Calculated properties

| crystal | case | theory | remark | (+2/+1) charge transition level above the VBM of amorphous InGaZn4O7 [eV] |
|---|---|---|---|---|
| interstitial oxygen near the interface between amorphous HfO2 and the underlying amorphous InGaZn4O7 | 0.1 Å into the amorphous InGaZn4O7 from interface 2, bonded to 2 O at charge +2, bonded to 1 Ga + 1 Hf + 1 Zn at charge -2 | DFT-r2SCAN | one site in one model; one charge is only metastable; the glass itself may hold the carrier; the same calculation in HSE06 missed its lab check | -0.56 |